Calculated properties

amorphous indium gallium zinc oxide with an atomic ratio of In:Ga:Zn = 2:1:3, O atom (bonded to 1 In, 1 Ga and 2 Zn; 3.16 Å from the defect) at an O vacancy holding one H (charge +1; as H on metal; the missing O was bonded to 2 In and 1 Ga; nearest metals In at 2.1 Å, In at 2.3 Å, Ga at 2.7 Å, Zn at 3.0 Å and Ga at 3.2 Å)
functional: DFT-r2SCAN
remark: such values missed their lab check; a learned potential made the glass; includes a lasting rearrangement of the glass; the sign means little, as η is near 1
¹⁷O QCC (C_Q): 2.65 MHz
quadrupole asymmetry parameter η: 0.95

hydroxylated wurtzite ZnO(0001), with 5.6 bridging OH per nm², F atom (bonded to 2 Zn of the surface) of reacted NF3 (split into NO (with O from the slab, on O) and 3 × F (on Zn)), coverage 0.92 per nm²
functional: r²SCAN on r²SCAN+rVV10 geometries
remark: the slab has an unscreened polarization field; other products may be lower
atoms-in-molecules (AIM) charge on F in the ground state: -0.79 e
Bader charge of F with the core hole (hole charge included): -0.05 e
ΔN_Bader of the adsorbate (core-hole state minus ground state, overestimates charge transfer): 0.22

zinc-blende ZnS(110) bearing a full H2S layer (one per top Zn) that is one-third dissociated to SH and H, reaction S-H* + Si2Cl6 → S-Si(SiCl3)Cl2* + HCl (first ligand exchange; SiCl3 = trichlorosilyl), 1.22 nm² supercell
functional: HSE06-D3(BJ)//r²SCAN+rVV10
remark: not checked against measurements; the reference surface relaxed to a lower form
adsorption energy before reaction (negative if bound): -0.63 eV
reaction energy after desorption of the gaseous product, relative to the separated reactants: -0.33 eV
energy of the separated products relative to the separated reactants, at the best site found: -0.50 eV
reaction energy excluding product desorption (separated reactants to adsorbed products): -0.66 eV
ΔE_des of the gaseous product: 0.33 eV

aqueous-phase reaction between Si(CH3)2(OSiH3)(CH2CH2CF3) and H2O forming Si(OH)(CH3)2(CH2CH2CF3) and SiH3(OH), undissociated species, c = 1 mol/L, pure H2O as implicit solvent only
functional: r²SCAN-D4/SMD//B3LYP-D4
remark: checked against only a few measurements
reaction free energy at 25 °C: 8.2 kJ/mol

4H-silicon carbide, Hg_Si, 4H, charge state +1, S = 3/2, hexagonal Si site, approximately C_3v symmetry
functional: DD-PBE0 on HSE06 geometries
remark: such values missed their lab check; not corrected for spin contamination; values under 150 MHz may be the supercell's
D_SS: 86 MHz
absolute value of the rhombic ZFS parameter E (spin-spin part): 0.00 MHz

a-InGaO (In:Ga = 1:1), In atom (bonded to 5 O; 3.78 Å from the defect) at interstitial H (charge +1; as a hydroxyl; nearest metals Ga at 2.5 Å, In at 2.6 Å, In at 2.9 Å, Ga at 3.1 Å and Ga at 3.2 Å)
functional: LAK on r²SCAN geometries
remark: such values missed their lab check, which had only other elements; a learned potential made the glass
¹¹⁵In nuclear quadrupole coupling constant (C_Q): -138 MHz

hydroxylated (001) face of anatase-phase TiO2 bearing 4.7 terminal OH groups per square nanometer, surface O atom (bonded to Ti; accepting an H bond from N, accepting an H bond from O; 0.2 Å below the adsorbate-free surface's top heavy atom) beside the adsorbed product of the step (O)2Ti(NMe2)2* + H2O → (O)2Ti(NMe2)(OH)* + HNMe2 (earlier: Ti(NMe2)4 binds at O-H and loses NMe2 as HNMe2, then the grafted group loses NMe2 as HNMe2 to another O-H), adsorbate coverage of 0.78 per nm²
functional: HSE06 ΔSCF on r²SCAN+rVV10 geometries
remark: its lab check passed, but had no case like this; the real surface's full reconstruction is left out; one NMe2 had taken a further hydrogen beforehand, which the equation doesn't show; the product may have lower forms
E_B(O 1s) (adsorbate-free surface E_vac = 0, calibrated to one experimental line): 535.08 eV
ΔE_B(O 1s) relative to the substrate line: -0.67 eV

bare Ge(100), with buckled dimers (p(2×2)), C atom (in C5H5; bonded to H and 2 C, and to Ge of the surface) of the adsorbed product of the step MgCp2 → Mg(C5H5)* + C5H5*, coverage 0.78 per nm²
functional: r²SCAN ΔSCF on r²SCAN+rVV10 geometries
remark: its lab check passed, but had no case like this; the product may have lower forms
E_B(C 1s) (adsorbate-free surface E_vac = 0, calibrated to one experimental line): 289.39 eV

gas-phase proton-transfer reaction MoCl2F4 + HCl → MoCl3F3 + HF
functional: PBE0-D3(BJ)//ωB97X-D3(BJ)
remark: the same calculation in ωB97M-V missed its lab check on transition metals' reaction enthalpies
enthalpy change of the reaction at 298 K: 14.8 kJ/mol

GB diffusion of Nb in the Σ5 (310)[001] symmetric tilt GB of fcc Rh
functional: RPBE
remark: the same calculation in r2SCAN missed its lab check
segregation energy from the energetically most favorable site in bulk rhodium (negative if exothermic): -0.20 eV

monolayer HfS2 on a polar monolayer of CuGaP2Se6, √3×√3 on 1×1 cells, rotated by 30°, the polar layer strained to fit, the polar layer's dipole away from HfS2, which lies on its side without the Cu
functional: rev-vdW-DF2
remark: not checked against measurements
valence band edge referenced to the upper vacuum level: -5.838 eV
CB edge position vs. top vacuum level: -5.356 eV

the reaction SiH3CH3* → CH3* + SiH3* on Si-terminated TaSi2(10-12) precovered with 7.9 Br per nm², 1.53 nm² cell
functional: rev-vdW-DF2
remark: the layer has a lower arrangement that the search missed; the surface itself rearranges; the layer rearranges into a higher form than its reference, and a lower one may exist; may include a further rebuilding of the surface
r(C···Si) of the scissile bond in the transition structure: 2.51 Å
abs(ν_imag) at the TS, rigid slab: 526 1/cm
transition-state net Bader charge of the adsorbate: 0.08 e
zero-point energy correction to the forward activation energy: -0.04 eV

thermal ALD of NiSi on Ni/Si-terminated NiSi(010) (axes b < a < c) from NiCp2, then Si2Cl6, then H2, doses: 10 Pa for 2 s then 100 Pa for 10 s then 100 Pa for 10 s, with 5 s purges
functional: a mean-field microkinetic model on optB88-vdW//rev-vdW-DF2 (worse than guessing on published processes)
remark: this model missed its lab check; growth from the precursor alone may be false; the model has no sink for the precursor's carbon, so any that stays limits growth; saturation is unsure, as dense layers rebuild the surface; no growth of NiSi; that may be false, as this functional puts deposition too far uphill; not yet steady
net Ni loading per cycle at T = 100 °C: 0.029 atoms/nm²
net Si loading per cycle at T = 100 °C: 0.00 atoms/nm²

second transition state in the aqueous oxidation of the Si-Si bond of SiF3-SiF3 (a cluster model of silicon) by HO2⁻, 3 further explicit waters, etchant at 1 mol/L, multistep oxidation; at this point: Si-O forms
functional: B3LYP-D4/C-PCM
silicon–silicon separation along the bond to the leaving group: 2.334 Å
magnitude of the unstable-mode frequency: 53 1/cm
interatomic distance r(Si-O) for the developing bond: 2.744 Å
bond angle between the attacking and departing groups: 66 deg

AlI2 adsorbed on Al/Cu-terminated θ-CuAl2(101)
functional: optB88-vdW//rev-vdW-DF2
remark: the same calculation in rev-vdW-DF2 missed its lab check
formation energy E_f with respect to solid aluminum and gaseous HI and H2: -3.22 eV

reaction Ru(CH2CHCHCH2)(PhEt)* → Ru(CH2CHCHCH)(PhEt)* + H* on Ru(10-11), PhEt: ethylbenzene
functional: RPBE//rev-vdW-DF2
remark: an adsorbate's ring lies on the surface, and has nearly left its metal
reaction barrier measured from the adsorbed reactant: 0.39 eV

GaAs (110) surface, bare before adsorption, with 8.9 × 10¹⁴ Br atoms/cm² adsorbed, removal of one surface atom as AsBr3(g), 1.35 nm² supercell
functional: rev-vdW-DF2//r²SCAN+rVV10
remark: not checked against measurements; a rebuilt layer, which a real surface needn't reach; an upper bound
lowest removal energy found among the sites, with any ligands supplied by the surface: 3.09 eV

a-InGaO (In:Ga = 2:1), O atom (bonded to 3 In and 1 Ga; 3.72 Å from the defect) at interstitial H (charge +1; as a hydroxyl; nearest metals In at 2.3 Å, In at 2.6 Å, In at 2.7 Å, In at 2.7 Å and Ga at 3.0 Å)
functional: DFT-r2SCAN
remark: such values missed their lab check; a learned potential made the glass; the sign means little, as η is near 1
¹⁷O QCC (C_Q): 3.07 MHz
quadrupole asymmetry parameter η: 0.92

amorphous AlOF, ligand transfer F* + HI → I* + HF, which hands I to a top Al atom (originally bonded to 4 F and 2 O), 1.39 nm² cell
functional: r²SCAN+rVV10
remark: this method missed its lab check on barriers; a higher saddle may lie on the way; a lower path may exist; one site of one small amorphous model; the barrier may be largely the molecule's release from another site; the starting site has a lower form
E_a from the adsorbed state: 1.02 eV
energy of the TS referenced to the separated reactants: 0.32 eV
reverse barrier from the adsorbed products: 0.00 eV
overall activation barrier including product desorption (maximum energy increase from any state to a subsequent one): 1.22 eV

clean (111) surface of copper, one impact of a neutral 25 eV Kr atom, perpendicular impact on a slab at 0 K, lateral offsets of 0.71 and 1.90 Å from two uppermost Cu atoms, depth positive below the highest host atom and negative above
functional: r²SCAN molecular dynamics
remark: one trajectory, not a mean
kinetic energy of the substrate at t = 54.4 fs: 12.40 eV
kinetic energy of the substrate at t = 95.3 fs: 11.44 eV
kinetic energy of the substrate at t = 175.7 fs: 6.02 eV
kinetic energy of the substrate at t = 247.4 fs: 8.15 eV
kinetic energy of the substrate at t = 285.3 fs: 7.57 eV
kinetic energy of the substrate at t = 355.7 fs: 7.28 eV

amorphous indium gallium zinc oxide with an atomic ratio of In:Ga:Zn = 1:3:6, O atom (bonded to 1 Ga and 2 Zn; 3.01 Å from the defect) (the higher in coupling of 2 such) at an O vacancy holding one H (charge -1; as H on metal; the missing O was bonded to 1 Ga and 2 Zn; nearest metals Ga at 1.8 Å, Zn at 1.9 Å, Zn at 2.5 Å, Ga at 2.9 Å and Zn at 3.4 Å)
functional: LAK on r²SCAN geometries
remark: such values missed their lab check; a learned potential made the glass; it may ionize in a larger cell; metals trap two of the electrons, and in HSE06 such forms are almost never as stable as charge +1
¹⁷O QCC (C_Q): 4.59 MHz

amorphous In-Zn oxide (In:Zn = 1:1), Zn atom (bonded to 4 O; 3.99 Å from the defect) at an O vacancy (charge +2; the missing O was bonded to 2 In and 2 Zn; nearest metals In at 2.2 Å, Zn at 2.3 Å, Zn at 2.5 Å, In at 2.7 Å and Zn at 2.9 Å)
functional: HSE06 on r²SCAN geometries
remark: such values missed their lab check; a learned potential made the glass; includes a lasting rearrangement of the glass
⁶⁷Zn NMR quadrupolar coupling parameter C_Q: 16.9 MHz

bare Ag(111) substrate, ordered monolayer of the thiol C11H25NS (R-SH → RS* + ½ H2, R = 11-aminoundecyl), 3.97 molecules/nm², 2 per cell
functional: BEEF-vdW on rev-vdW-DF2 geometries
remark: this kind of calculation missed its lab check; without the metal adatoms that real thiolates bind; such changes were mostly too negative
work function shift ΔΦ on coating: -0.48 eV

(100)-oriented molybdenum with 15.2 × 10¹⁴ sulfur atoms/cm² added to its bare surface, recoil ejection of S from the surface, 6.365 eV S recoil perpendicular to and away from the surface, outermost site, 3 S–Mo surface bonds, cell area 0.79 nm², 0 K, one run
functional: r²SCAN molecular dynamics
m(S) within the atomic spheres at t = 8.87 fs: 0.00 μ_B
m(S) within the atomic spheres at t = 19.84 fs: 0.00 μ_B
m(S) within the atomic spheres at t = 35.14 fs: 0.69 μ_B
m(S) within the atomic spheres at t = 56.75 fs: 0.94 μ_B
m(S) within the atomic spheres at t = 82.22 fs: 1.01 μ_B

reaction Ir(MeCp)(cod)* → Ir(MeCp)* + cod* on Ir(111) precovered with 3.7 NH per nm², 1.61 nm² cell, cod: 1,5-cyclooctadiene
functional: r²SCAN+rVV10//rev-vdW-DF2
remark: the same calculation in rev-vdW-DF2 missed its lab check on clean surfaces' barriers; the layer has a lower arrangement that the search missed; the layer rearranges into a higher form than its reference, and a lower one may exist; the search may have missed a lower arrangement of the layer; the path may rise further; only an estimate, as no saddle converged
reaction barrier measured from the adsorbed reactant: 2.70 eV
apparent activation barrier, referenced to the gas-phase reactant: 1.38 eV

(111)-oriented aluminum with 1.2 × 10¹⁴ bromine atoms/cm² added to its bare surface, recoil ejection of Br from the surface, T = 0 K, cell area A = 0.83 nm², outward recoil ⊥ surface, outermost Br bound to 1 surface Al
functional: r²SCAN+rVV10 on r²SCAN geometries
remark: the same calculation in r2SCAN missed its lab check on differences between elements' cohesive energies
unrelaxed removal energy of neutral Br (all atoms fixed): 3.18 eV

the third transition state in the aqueous oxidation of the Ge-Si bond of Ge(OH)2-Si on an edge of a ten-atom cage cut from silicon and capped with H, as on a (100) face, with Si elsewhere (a cluster model of SiGe) by H2O2, 3 further explicit waters, etchant at 1 mol/L, multistep oxidation; at this point: Ge-O forms, O-O breaks and 2 H transfers
functional: ωB97M-V/SMD//B3LYP-D4
Wiberg bond index of the Ge–Si bond to the leaving group: 0.28
IAO atomic charge at the Ge centre: 0.61 e
IAO charge on the leaving Si: 0.58 e
Wiberg index for the partially formed Ge-O bond: 0.18

W(CH3)(CH)* dissociation into W(CH)* and CH3* on W(110)
functional: optB88-vdW//rev-vdW-DF2
remark: this method puts whole depositions too far uphill
ΔE_rxn (species adsorbed separately): 0.20 eV

HZO (space group No. 7), N_O–Ta_Hf pair, polar orthorhombic phase, Hf and Zr in alternate (001) planes, charge -1, spin 1/2, on the O site with 2 Hf and 2 Zr at a mean 2.19 Å, about C1 symmetry, nucleus: O with 1 Hf at 2.13 Å, 2 Zr at 2.13 to 2.19 Å and 1 Ta at 2.24 Å, 2.24 Å from the atom with the most spin
functional: DFT-HSE06
¹⁷O A_iso: 0.00 MHz
anisotropic ¹⁷O hyperfine coupling constant b (A∥ = a + 2b): -4.22 MHz
¹⁷O nuclear quadrupole coupling e²Qq/h: 0.65 MHz
η: 0.81
Voronoi spin population of the atom: 0.044 electrons
N_p↑ − N_p↓ in the atom's PAW sphere: 0.010 electrons

monoclinic hafnium dioxide (space group No. 14), Y_Hf–Li_i pair, charge -1, spin 1/2, about C1 symmetry, nucleus: Hf with 7 O at 2.06 to 2.27 Å and 1 Li at 2.44 Å, with the most spin
functional: DFT-HSE06
remark: hardly checked against measurements for such a metal; this charge is never the stable one; the orbital term is left out, and may be large; the isotropic part lacks core polarization
isotropic component of the ¹⁷⁷Hf hyperfine tensor: -2.95 MHz
¹⁷⁷Hf dipolar HFC A_dip (A∥ = A_iso + 2A_dip): 7.83 MHz

fully H-terminated diamond(111) (1 ML, one H per top-layer C), etch step (*C)3CH + HCl(g) → (*C)2CHCl + *CH (HCl breaking the C-C back bond), cell area 0.88 nm²
functional: r²SCAN+rVV10
remark: its k-points omit Γ, so the gap may be too wide
E_HOMO − E_vac of the slab before reaction: -3.98 eV
E_LUMO − E_vac of the slab before reaction: -0.59 eV

amorphous indium gallium zinc oxide with an atomic ratio of In:Ga:Zn = 2:2:1, H atom (of a hydroxyl; nearest O at 0.989 and 1.80 Å; its O has In at 2.32 Å (which has 6 O), In at 2.34 Å (5 O), In at 2.35 Å (6 O)) at interstitial H (charge +1; as a hydroxyl; nearest metals In at 2.7 Å, Zn at 2.9 Å, In at 3.0 Å, Zn at 3.0 Å and In at 3.0 Å)
functional: DFT-r2SCAN
remark: such values missed their lab check, which had only other elements; a learned potential made the glass; includes a lasting rearrangement of the glass
²H NMR quadrupolar coupling parameter C_Q: 0.222 MHz
quadrupole asymmetry parameter η: 0.02